1. slab model of the monoclinic Hf₀.₅Zr₀.₅O₂ (1̄11) surface (P21/c, free-standing, 6 cation layers), Hf/Zr alternating planes, non-passivated, 1 Mg_Hf and 1 V_O in each 44 Å² cell, dopants placed in the outermost cation layer: r²SCAN on r²SCAN+rVV10 geometries (remark: the same calculation in r2SCAN+rVV10 missed its lab check) energy of segregation from the centre of the film (negative if favourable) -1.665 eV per Mg
2. Si₀.₅Ge₀.₅(100) passivated with OH on the Si end and H on the Ge end of every dimer, switching sides from one dimer to the next in the row, F atom (bonded to Si of the surface; one of 2 alike) of reacted F2 (split into 2 × F (on Si)), surface concentration Γ = 0.82 nm⁻²: HSE06 ΔSCF on r²SCAN+rVV10 geometries (remark: not checked against measurements; one random arrangement of the alloy; other products may be lower) BE(F 1s) − BE(F 1s, F bonded to F in F₂ gas) -6.15 eV
3. gaseous Co(CO)2(NO)(PMe3), name: dicarbonyl(nitrosyl)(trimethylphosphine)cobalt: binary-encounter-Bethe (BEB) theory on Hartree-Fock orbitals with an ωB97M-V threshold (remark: not checked against measurements; its ionization threshold is unsure; spin-contaminated) Maxwellian electron-impact ionization rate coefficient at Te = 2 eV 7.7e-16 m³/s, Maxwellian electron-impact ionization rate coefficient at Te = 3 eV 4.3e-15 m³/s, Maxwellian electron-impact ionization rate coefficient at Te = 5 eV 2.4e-14 m³/s, Maxwellian electron-impact ionization rate coefficient at Te = 10 eV 1.3e-13 m³/s
4. product complex of the gas-phase reaction Hf(CH3O)(MeCp)2(CH3) + SiH(NH2)3 → HfH(CH3O)(MeCp)(CH3) + Si(NH2)3(cyclo[C(CH3)CHCHCHCH]), singlet; second reactant: a molecular model of a hydride on nitride; surface modeled: silicon nitride: ωB97X-D3(BJ) interatomic distance R(Hf-C) for the bond cleaved during the reaction 4.47 Å, Mayer bond order (MBO) of the Hf–C bond cleaved during the reaction 0.00, interatomic distance R(Si-H) for the bond cleaved during the reaction 3.00 Å, Mayer bond order (MBO) of the Si–H bond cleaved during the reaction 0.00, d(Hf–H) for the bond formed by the reaction 1.91 Å, hafnium-hydrogen bond order from Mayer analysis for the bond that the reaction forms 0.95
5. a-In-Ga-O (cation ratio In:Ga = 1:5), O atom (bonded to 2 In and 1 Ga; 3.27 Å from the defect) at an O vacancy holding two H (charge +2; as one H on metal and a hydroxyl; the missing O was bonded to 1 In and 2 Ga; nearest metals Ga at 1.8 Å, Ga at 1.9 Å, In at 2.3 Å, Ga at 3.1 Å and Ga at 3.3 Å): r2SCAN (remark: such values missed their lab check; a learned potential made the glass) ¹⁷O QCC (C_Q) 6.20 MHz, asymmetry ηQ of the quadrupole coupling tensor 0.35
6. ZrHfO₄ (Pc), Si_Hf-N_O, polar orthorhombic phase, Hf and Zr in alternate (001) planes, charge 0, spin 1/2, on the O site with 2 Hf and 1 Zr at a mean 2.11 Å, about C1 symmetry, nucleus: O with 1 Si at 1.72 Å, 1 Hf at 2.18 Å and 1 Zr at 2.52 Å, 2.4 Å from the atom with the most spin: HSE06 (remark: this charge is never the stable one) ¹⁷O HFC principal value Aii (lowest in magnitude) -19.4 MHz, principal component of A(¹⁷O) with the second-largest magnitude -19.9 MHz, largest-magnitude principal value of the ¹⁷O hyperfine tensor -58.1 MHz, core-polarization contribution to the ¹⁷O isotropic hyperfine coupling constant 10.3 MHz
7. transition state of the gas-phase ligand exchange Mo(N(CH3)2)4 + SiH2I2 → Mo(N(CH3)2)3I + SiH2IN(CH3)2, singlet pathway, elementary step 2 of 2: ωB97X-D3(BJ) interatomic distance R(Mo-N) for the bond cleaved during the reaction 2.21 Å, Mayer bond order (MBO) of the Mo–N bond cleaved during the reaction 0.46, interatomic distance R(Si-I) for the bond cleaved during the reaction 2.65 Å, Mayer bond order (MBO) of the Si–I bond cleaved during the reaction 0.68, d(Mo–I) for the bond formed by the reaction 2.86 Å, molybdenum-iodine bond order from Mayer analysis for the bond that the reaction forms 0.54
8. Al₃GaP₄ (P4̄3m), Ge_Ga, atomically ordered alloy: HSE06 (remark: this method missed its lab check) (0/1+) defect level above the top of the valence band 2.13 eV, (0/1+) defect level below the bottom of the conduction band 0.18 eV
9. amorphous SiOₓ with x = 1.75 (modelled as Si40O70), reaction Si-Si + HBr → Si-Br + H-Si of one molecule with one Si-Si bond, at one 2.32 Å bond picked for a low transition state, with the attacked Si bonded to 3 O and 1 Si, and the leaving Si to 3 O and 1 Si at angles of 104°, 114° and 115° to the bond: transition-state theory on r²SCAN+rVV10 (remark: not checked against measurements; the glass is a bond-switching model; other bonds change too; no tunnelling or back reaction) log10 prefactor (s⁻¹, incl. ZPE term, 25 °C) 12.3, log₁₀ k (k in s⁻¹, from the reactant complex, 400 °C) 3.3, log10 per-bond rate (s⁻¹, equilibrated with 1 bar of gas, 400 °C) -0.5, log10 prefactor (s⁻¹, incl. ZPE term, 400 °C) 12.1, log₁₀ k (k in s⁻¹, from the reactant complex, 900 °C) 6.9, log10 per-bond rate (s⁻¹, equilibrated with 1 bar of gas, 900 °C) 2.2
10. amorphous SiO2 with 1.4 free OH per nm², ligand transfer O* + TaF5 → O-TaF4* + F*, which hands F to a top Si atom (originally bonded to 4 O), 1.45 nm² cell: RPBE//r²SCAN+rVV10 (remark: not checked against measurements; a higher saddle may lie on the way; a lower path may exist; one patch of a glass that a learned potential made; other bonds change too; the barrier may be largely the molecule's release from another site; the site is in a strained three-membered ring; the surface is metastable, as it has a lower form) reverse activation energy 2.17 eV
11. perovskite BaTiO3 with 1 In for Ti and 1 Nb for Ti in 8 formula units, lowest arrangement found, stress-free, space group Cm, pseudocubic axes a ≤ b ≤ c: PBEsol (remark: the same calculation in PBEsol on the r2SCAN+rVV10 structure missed its lab check) high-frequency dielectric constant along a 5.67, b-axis optical permittivity 5.67, optical dielectric constant along the c axis 5.45
12. wet-etch step in which F⁻, with NH₄⁺ present, breaks the Si-Si bond of SiHF-Si on an edge of a ten-atom silicon cluster terminated by H (cluster model of the (100) Si face), in aqueous solution, 3 more waters included explicitly, 1 mol dm⁻³ etchant with its components already associated, proceeds associatively: PBE0-D3(BJ)/SMD//B3LYP-D4 (remark: this method missed its lab check; the change with temperature is unreliable; B3LYP-D4 and ωB97M-V disagree, so the saddle may be misplaced) log10 of the Eyring rate constant per bond (s⁻¹) at 80 °C and 1 M preassociated etchant 1.7